compound	space group	system	theory	remark	WF [eV]
tetragonal SrMg2PtGe (strontium magnesium platinum germanide)	I4mm	(100) surface, 4.4 Å film	optB86b-vdW	-	2.81
Sc3ZnAl3Ge2	P-62m	(10-10) surface, 5.9 Å film	DFT (r2SCAN)	doubtful	3.31
tetragonal Be4B (tetraberyllium boride)	P4/nmm	(100) surface, 5.0 Å film	DFT (r2SCAN)	-	4.73
Hf2NbGe	P4/mmm	(110) surface, 7.4 Å film	DFT (PBEsol)	-	4.38
hexagonal Mg-Y-Zr compound Mg6Y2Zr	P6/mmm	(11-20) surface, 8.9 Å film	v2-sregTM	-	3.78
tetragonal Cr-Ru compound Cr4Ru	I4/m	(100) surface, 9.6 Å film	HSE12s	-	4.21
Fe3Co4	-	(001) film, about 10 Å thick ({100} on the underlying cubic axes)	hybrid DFT (HSE06)	-	4.00
trigonal Pu-Ta-Rh compound Pu2TaRh9	P-3m1	(0001) surface, 6.8 Å film	DFT-LDA	-	4.35
hexagonal AsC2Hf4Sb	P-6m2	(11-20) surface, 8.4 Å film	DFT (PBEsol)	-	3.95
Rh5Ni	P4/mmm	(110) surface, 3.8 Å film	hybrid DFT (HSE06)	-	5.19
orthorhombic Y-Sc-Au compound Y2ScAu	Imm2	(100) surface, 7.1 Å film	PBEsol+SOC	-	3.19
LaSTe2	-	V(Te)^{0} defect in a sheet, 32-atom cell	r2SCAN+SOC	doubtful	5.01
Ba2As	I4/mmm	(100) surface, 12.3 Å film	DFT (PBEsol)	-	2.34
hexagonal Hf-Zr-Pd-In compound HfZrPd4In2	P-6m2	(11-20) surface, 8.9 Å film	DFT (PBEsol)	-	4.40
Sc3Cu3SiGe2	P-62m	(10-10) surface, 16.7 Å film	hybrid DFT (HSE06)	-	3.06
tetragonal CaMgSb (calcium magnesium antimonide)	I4/mmm	(100) surface, 6.6 Å film	DFT (PBEsol)	-	3.63
monoclinic Pd-In compound PdIn	C2/m	(100) surface, 17.7 Å film	DFT (PBEsol)	-	4.25
hexagonal Sc2Se (scandium selenide)	P6_3/mmc	(10-11) surface, 8.9 Å film	HSE12s	-	3.29
tetragonal Zr-Au-Ag compound Zr2AuAg	I4/mmm	(100) surface, 4.2 Å film	DFT (r2SCAN)	-	3.63
cubic Sb5Se8	F-43m	(001) surface, 5.8 Å film	hybrid DFT (HSE06)	-	4.78
monoclinic Ti2RhS4 (titanium rhodium sulfide)	C2/m	(110) surface, 9.7 Å film	DFT-LDA	-	4.99
orthorhombic La3B4 (lanthanum boride)	Immm	(100) surface, 4.8 Å film	DFT (r2SCAN)	-	2.42
orthorhombic Y-Pd-Cu compound Y6PdCu5	Cmmm	(010) surface, 14.6 Å film	DFT (PBEsol)	-	3.24
Pd5BiSe2 (palladium bismuth selenide)	-	Sb(Bi) defect in a sheet, 1 in 4	optB88-vdW	-	4.84